Calculated properties

Within optB88-vdW//rev-vdW-DF2, the reaction CH3CH2OH* → CH3CH2O* + H* on Ru(0001) precovered with 2.0 CH2CHCHCH2 per nm² (1.02 nm² cell) (remark: the same calculation in rev-vdW-DF2 missed its lab check on clean surfaces' barriers) is found to have an E_TS − E_IS, with the adsorbed reactant as initial state of 0.58 eV and an E_a,rev (from separately adsorbed products) of 1.28 eV.